First-principles data

Within r2SCAN+U, AlBe2CuO4 (R-3m) is found to have a ΔHf of -2.71 eV per atom.
Within r2SCAN+rVV10, Ca5Bi2I4 (P2/m) is found to have an incompressibility of 20 GPa.
AuCu7GdLa23O48 (Cm) was studied in r2SCAN+U, where its volume per atom equals 14.9 A^3/atom.
VBO4 (I-4) was studied in r2SCAN meta-GGA, where its crystallographic density Dx equals 2.48 g/cm³ and its cohesive energy equals 6.19 eV per atom.
The (10-10) facet of Pt2NiSc3 (P-3m1) (spin-unpolarized) was studied in r2SCAN meta-GGA, where its surface formation energy equals 1.49 J/m2.
Within r2SCAN+D4, the (0001) facet of TiAlTeSe2Cl (P-3m1) is found to have a surface formation energy of 0.07 J/m2.
Cu4TaW3O16 (P1) was studied in r2SCAN meta-GGA (remark: the magnetic order is undecided), where its maximum atomic magnetic moment μ_max equals 0.88 μ_B, its Js equals 0.04 T, its spin polarization ratio at the Fermi energy (absolute value) equals 95 % and its FM stabilisation energy against the most favourable competing order equals -8 meV per magnetic atom.
Within r2SCAN meta-GGA, Ga4Nb9C6 (P-31m) is found to have a crystallographic density Dx of 6.56 g/cm³, an E_hull (compound itself excluded from the hull) of 223 meV per atom, a cohesive energy of 6.44 eV per atom and a Fermi-level density of states of 0.60 per eV per atom.
Within r2SCAN+rVV10, RbKNa2Bi2Si2O13C2 (P2) is found to have a crystallographic density Dx of 4.60 g/cm³, an E_hull (compound itself excluded from the hull) of 33 meV per atom and a cohesive energy of 5.17 eV per atom.
Hf16Ta2CdGa4C12Bi4 (P-3m1) was studied in r2SCAN+rVV10, where its equilibrium crystal shape (ECS) elongation equals 1, its Wulff shape flatness equals 10.02, its percentage of total facet area from the dominant form in the equilibrium morphology equals 84 % and its area-averaged γ of the equilibrium crystal shape (ECS) equals 0.59 J/m2.
GdGe16PTe30 (P1) was studied in r2SCAN+rVV10, where its ΔHf equals -0.06 eV per atom.
Sc9ThN10 (Cmmm) was studied in r2SCAN meta-GGA, where its volume per atom equals 12.2 A^3/atom.
SrLi2GeS4 (I-42m) was studied in r2SCAN, without spin-orbit coupling, over all directions, where its me* equals 0.46 m0.
Within r2SCAN+rVV10, BeCd3Te4 (P6_3mc) is found to have an incompressibility of 46 GPa.
Mo2BC (Cmcm) was studied in r2SCAN meta-GGA, where its net spin moment equals 0.00 μB per atom.
Within r2SCAN+rVV10, SnGe8As (P-3m1) is found to have a crystallographic density Dx of 5.41 g/cm³, an E_hull (compound itself excluded from the hull) of 23 meV per atom, a cohesive energy of 3.90 eV per atom and a Fermi-level density of states of 0.06 per eV per atom.